rev-vdW-DF2//r2SCAN+rVV10 gives the reaction Al(Me2amd)* + 2 F* → Al vacancy + AlF2(Me2amd)(g) (Me2amd = N,N'-dimethylacetamidinate) at a top Al atom (originally bonded to 5 F) on 5-fold site of α-AlF3(01-12) (cell area 1.92 nm²) (remark: not checked against measurements) an energy cost of releasing the etch product from the surface into the gas phase of 5.25 eV.
rev-vdW-DF2 gives the reaction cyclo[CCHCHCHCH]* → CHCHCHCHC* on Al/Rh-terminated RhAl(110) (remark: the saddle has no imaginary mode on a rigid slab) a C–C distance at the transition state (breaking bond) of 2.51 Å, a net adsorbate charge at the transition state from Bader analysis of -1.29 e and a ZPE(TS) − ZPE(reactant state) of -0.09 eV.
PBEsol predicts that P21/c ZrO2 with 12.5% of the cations replaced by Y and 12.5% by Ta (σ = 0, single SQS configuration, Zr24Y4Ta4O64) has a mean static dielectric constant at fixed strain of 21.2, a lowest eigenvalue of the clamped static dielectric tensor of 17.1, a second-largest principal static permittivity at constant strain of 22.2 and a largest eigenvalue of the static dielectric tensor at fixed strain of 24.4.
HSE06 ΔSCF on r2SCAN+rVV10 geometries predicts that a surface O atom (bonded to H and 2 Al, and to Al of the adsorbate; donating 2 H bonds to O; 0.1 Å above the adsorbate-free surface's top heavy atom) beside intact adsorbed AlMe2(OiPr) on hydroxylated α-Al2O3 (0001) facet with bridge-bonded OH at a surface concentration of 15.3/nm² (adsorbed at a surface density of 0.73 × 10¹⁴ per cm²) (remark: its lab check passed, but had no case like this) has a BE(O 1s) relative to E_vac of the surface prior to adsorption (single-line experimental calibration) of 536.37 eV and an O 1s BE shift from the substrate signal of 2.22 eV.
r2SCAN+rVV10 predicts that w-AlN:Y with Y at 8.33% of cation sites ((0001) layer biaxially strained by +2%, one Al44Y4N48 quasirandom cell, no configurational averaging) (remark: this method missed its lab check) has an ε∞ (E ⊥ c) of 4.51 and an electronic dielectric constant along [0001] of 4.65.
r2SCAN-D4//ωB97X-D3(BJ) gives the dipolar dissociation (DD) channel e⁻ + B(SiCl3)Cl2 → Cl⁻ + [B(SiCl3)Cl]⁺ + e⁻ (gas phase) (remark: not checked against measurements) a thermodynamic threshold (T = 0 K) of 8.79 eV.
PBEsol (partly with r2SCAN force constants) + T-matrix and Boltzmann transport gives a Ni_C center in 3C-silicon carbide in F-43m, cubic (charge-neutral) (remark: the same calculation in r2SCAN missed its lab check; may not be converged in the phonon mesh; rough, as it's largely extrapolated to long waves; from a small supercell, whose images affect the defect strongly; the force constants are rough) a phonon thermal conductivity at 300 K and a defect density of 1 × 10²¹ cm⁻³ of 31.2 W m-1 K-1.
r2SCAN predicts that an O atom (of a hydroxyl; neighbours In at 2.20 Å (which has 6 O), In at 2.22 Å (6 O), In at 2.22 Å (6 O); H at 0.982 Å; 0.98 Å from the defect) at interstitial H (charge +1; as a hydroxyl; nearest metals Zn at 2.4 Å, Zn at 2.4 Å, In at 2.7 Å, In at 2.7 Å and In at 2.7 Å) in reduced-density amorphous InGaZnO4 (ρ = 5.24 g cm⁻³) (remark: not checked against measurements; a learned potential made the glass; without the cell's charged background, about 0.2 eV higher per unit of positive charge; with the core hole its sign may differ) has an O 1s binding energy shift in the initial-state approximation, relative to the O mean in the pristine film of 0.76 eV and a change in the atom's initial-state O 1s binding energy on introducing the defect of 1.44 eV.
transition-state theory on optB88-vdW//r2SCAN+rVV10 gives tetrakis(dimethylamido)hafnium adsorbed on a full inhibitor layer of ethanol (bound by EtOH + OH* → C2H5O* + H2O; 5.9 per nm²), less one molecule per cell, on amorphous HfO2 with 6.7 OH per nm² (1.19 nm² cell) (remark: not checked against measurements; one patch of a glass that a learned potential made; with estimated vibrations) a molecular desorption activation energy from the local Arrhenius slope at 250 °C of 0.99 eV, a 150 °C rate constant for desorption as the intact molecule, as log10(k/s⁻¹) of 7.3, a 250 °C rate constant for desorption as the intact molecule, as log10(k/s⁻¹) of 9.5 and a 350 °C rate constant for desorption as the intact molecule, as log10(k/s⁻¹) of 11.1.
CCSD(T)//ωB97X-D3(BJ) predicts that the gas-phase dissociation SiMe3F → SiMe3 + F (remark: not checked against measurements) has a ΔE_diss(0 K) of 6.89 eV.
ωB97X-D3(BJ) predicts that gaseous AlH2(SMe) (name: dihydrido(methanethiolato)aluminium) has an Al–H interatomic distance (central atom to ligand) of 1.577 Å, an Al–S separation of 2.161 Å, a θ(H–Al–H) of 125 degrees and an angle H-Al-S of 118 degrees.
scalar-relativistic LDA gives a pair of neutral K and Y atoms in vacuum (spin-polarized (unrestricted), lowest state found) (remark: unlike r2SCAN's) a net number of unpaired electrons at 0.6 Å of 0.00, a net number of unpaired electrons at 1 Å of 0.00, a net number of unpaired electrons at 1.2 Å of 2 and a net number of unpaired electrons at 1.3 Å of 2.
ωB97M-V//ωB97X-D3(BJ) predicts that gaseous WCl5 (name: tungsten pentachloride) has an energy of the relaxed cation relative to the cation at the neutral geometry of -0.16 eV and an E(anion, optimized) − E(anion, neutral geometry) of -0.27 eV.
transition-state theory on r2SCAN+rVV10 gives tetrakis(ethylmethylamido)hafnium adsorbed on bare Mo(110) (1.12 nm² cell) (remark: crowded by its periodic images) a molecular desorption activation energy from the local Arrhenius slope at 250 °C of 3.63 eV, a log10 of the desorption prefactor of the molecularly adsorbed species in s⁻¹ at 250 °C of 23.0, a 150 °C rate constant for desorption as the intact molecule, as log10(k/s⁻¹) of -20.3, a 250 °C rate constant for desorption as the intact molecule, as log10(k/s⁻¹) of -12.0, a 350 °C rate constant for desorption as the intact molecule, as log10(k/s⁻¹) of -6.4 and a 450 °C rate constant for desorption as the intact molecule, as log10(k/s⁻¹) of -2.3.
PBEsol gives the 4H polytype of KTaO3 (fully relaxed) (remark: not checked against measurements; the 4H hexagonal cell's phonons weren't tested) an energy relative to perovskite of 560.4 meV per formula unit.
B2GP-PLYP-D3(BJ)//ωB97X-D3(BJ) predicts that the gas-phase dissociative ionization e⁻ + CoCp(CNMe) → Co(CNMe)⁺ + Cp + 2 e⁻ (CNMe: methyl isocyanide) (remark: not checked against measurements) has a thermodynamic threshold (T = 0 K) of 9.61 eV.
r2SCAN+rVV10//rev-vdW-DF2 gives Ta(NH3)F4* → Ta(NH2)(HF)F3* on the N-terminated ε-TaN(10-11) surface (remark: this method puts whole depositions too far uphill) a reaction energy E_rxn, non-interacting separate adsorbates of 0.95 eV.
ωB97M-V/C-PCM//B3LYP-D4 with no outer waters gives the aqueous complexation reaction [CrF2(H2O)4]⁺ + F⁻ = [CrF3(H2O)3]⁰ + H2O (remark: the same calculation in ωB97M-V/SMD missed its lab check; a structure keeps a stray imaginary mode) a log stability constant (log₁₀ K) at 25 °C of 18.9.
RPBE-D3//r2SCAN+rVV10 gives SiMe3(OH) adsorbed on bare anatase TiO2(101) (molecularly adsorbed at 0.86 per nm²) (remark: not checked against measurements) an adsorption energy, defined as E(adsorbate/surface) − E(surface) − E(free adsorbate) of -1.20 eV.
PBEsol predicts that polar o-HfO2 with 6.25% of the cations replaced by Ce ((111) thin film under -2% epitaxial strain, equal biaxial, one Hf30Ce2O64 SQS supercell, single-domain, Cartesian 1 along the longest lattice vector of the polar cell, 3 along +P with fluorite as the zero of polarization) (remark: not checked against measurements) has a clamped-film piezoelectric coefficient d33,f along the film normal of -3.19 pm/V.
B2GP-PLYP-D3(BJ)//ωB97X-D3(BJ) predicts that the gas-phase reaction e + PO2F → POF + O⁺ + 2e (remark: not checked against measurements) has a thermodynamic threshold (T = 0 K) of 18.28 eV.
r2SCAN gives a H_i-H_i pair in magnesium oxide (charge 0, C3v symmetry, local vibrational mode: the 2nd highest of 4, a hindered rotation of H2, far from harmonic, 2-fold degenerate) (remark: the structure may be metastable in r2SCAN; the structure changed as it relaxed) a mode frequency (harmonic) of 1614 1/cm, a harmonic vibrational frequency (78-site supercell, single k-point) of 1620 1/cm and a wavenumber ν̃ in the harmonic approximation for ²H on both H sites of the defect of 1145 1/cm.
LAK on r2SCAN geometries gives In2O3 (Ia-3) with Nb on 6.25% of the In sites (1.9×10²¹ cm⁻³) (periodic array of neutral dopants, site beside 6 O, at the undoped r2SCAN lattice, site symmetry 2, no spin-orbit coupling) (remark: not checked against measurements; another form is close in energy, and other methods may prefer it) a shift of the valence band maximum on doping, referenced to the host atomic cores of -0.117 eV, a valence-band-edge spectral weight after doping of 86 %, a Nb share of the VB edge of 0.2 %, a valence band edge spin splitting (minority minus majority) of 0.018 eV, an E_C(doped) − E_C(undoped) with the host cores aligned of 0.107 eV and a CBM spectral weight of 95 %.
r2SCAN + spin-orbit coupling gives Lu4PdGa12 in Im-3m, cubic (DFT-r2SCAN optimised crystal structure) a product of bulk resistivity and electron mean free path, ρ₀λ, for constant mean free path of 30.5 ×10⁻¹⁶ Ω m².